wurtzite GaN (No. 186), Ga vacancy defect
functional: r²SCAN with HSE06 band edges
unpaired-electron count n_unp at a net charge of +3: 0.00
unpaired-electron count n_unp at a net charge of +1: 0.00
unpaired-electron count n_unp at a net charge of 0: 3
unpaired-electron count n_unp at a net charge of -1: 2
unpaired-electron count n_unp at a net charge of -2: 1
unpaired-electron count n_unp at a net charge of -3: 0.00

scandium tungsten oxide Sc6WO12 (No. 148), substitutional Mg impurity at the Sc site
functional: r²SCAN with HSE06 band edges
remark: further charges may be stable
unpaired-electron count n_unp at a net charge of +2: 1
unpaired-electron count n_unp at a net charge of +1: 0.00
unpaired-electron count n_unp at a net charge of -1: 0.00

hafnium titanium oxide Hf3TiO8 (No. 2), Ti vacancy defect
functional: r²SCAN with HSE06 band edges
remark: further charges may be stable
unpaired-electron count n_unp at a net charge of +1: 1
unpaired-electron count n_unp at a net charge of 0: 0.00
unpaired-electron count n_unp at a net charge of -3: 1
unpaired-electron count n_unp at a net charge of -4: 0.00

SnTiCa2Si2O10 (No. 2), substitutional Cr impurity at the Sn site
functional: r²SCAN with HSE06 band edges
unpaired-electron count n_unp at a net charge of +2: 0.00
unpaired-electron count n_unp at a net charge of +1: 1
unpaired-electron count n_unp at a net charge of 0: 2
unpaired-electron count n_unp at a net charge of -1: 3

Sr4Cu2O7 (P21/c), C on O's site, site 4e at 0.0 0.51 0.77
functional: r²SCAN with HSE06 band edges
remark: further charges may be stable
unpaired-electron count n_unp at a net charge of +2: 0.00
unpaired-electron count n_unp at a net charge of +1: 1

wurtzite MgSe (P63mc), F on Se's site
functional: r²SCAN+rVV10 with HSE06 band edges
unpaired-electron count n_unp at a net charge of +1: 0.00
unpaired-electron count n_unp at a net charge of 0: 1
unpaired-electron count n_unp at a net charge of -1: 0.00

Rb2GeS3 (No. 12), Ge vacancy defect
functional: r²SCAN+rVV10 with HSE06 band edges
unpaired-electron count n_unp at a net charge of +2: 0.00
unpaired-electron count n_unp at a net charge of +1: 1
unpaired-electron count n_unp at a net charge of 0: 0.00
unpaired-electron count n_unp at a net charge of -2: 0.00

barium calcium fluoride Ba2CaF6 (No. 71), substitutional La impurity at the Ca site
functional: r²SCAN with HSE06 band edges
remark: further charges may be stable
unpaired-electron count n_unp at a net charge of +1: 0.00
unpaired-electron count n_unp at a net charge of 0: 1

In3GaO6 (R-3), Mn on Ga's site, site 3a at 0 0 0
functional: r²SCAN with HSE06 band edges
remark: further charges may be stable
unpaired-electron count n_unp at a net charge of +1: 3

ZnGa3ON3 (P1), C on O's site, site 1a at 0.16 0.83 0.45
functional: r²SCAN with HSE06 band edges
remark: further charges may be stable
unpaired-electron count n_unp at a net charge of 0: 2
unpaired-electron count n_unp at a net charge of -1: 1
unpaired-electron count n_unp at a net charge of -2: 0.00

witherite (BaCO3) (No. 62), substitutional S impurity at the O site, 4c position, (x, y, z) = (0.09, 0.25, 0.6)
functional: r²SCAN with HSE06 band edges
remark: further charges may be stable
unpaired-electron count n_unp at a net charge of +1: 1
unpaired-electron count n_unp at a net charge of 0: 0.00

chalcopyrite CdGeP2 (I-42d), Sb on Ge's site
functional: r²SCAN with HSE06 band edges
unpaired-electron count n_unp at a net charge of +1: 0.00
unpaired-electron count n_unp at a net charge of 0: 1
unpaired-electron count n_unp at a net charge of -1: 0.00